First-principles data

Calculations on an unsupported 6-cation-layer Hf₀.₅Zr₀.₅O₂ (001) slab cleaved from the monoclinic P21/c phase (Hf and Zr in alternate planes, with 2 HCl taken up on each face per 27 Å² cell) with HSE06 on r²SCAN+rVV10 geometries (remark: this method missed its lab check; sensitive to the arrangement of H; the k-mesh can miss a band edge) yield an ionisation energy (from the bulk band edge, face with the higher vacuum level) of 9.80 eV and an ionisation energy (from the bulk band edge, face with the lower vacuum level) of 9.63 eV.
Calculations on a free-standing (111) slab of polar orthorhombic (Pca21) HfO₂ with 8 cation layers (polar axis c, with 1 × (F⁻ added on the positive face and O replaced by F on the negative face) per 45 Å² cell) with r²SCAN+rVV10 (remark: not checked against measurements; the k-mesh can miss a band edge) yield an ionisation energy (polarization's positive face) of 7.62 eV, an ionisation energy (polarization's negative face) of 6.76 eV, an electron affinity (polarization's positive face) of 3.14 eV, an electron affinity (polarization's negative face) of 2.28 eV and a calculated band gap (counting any surface states) of 4.5 eV.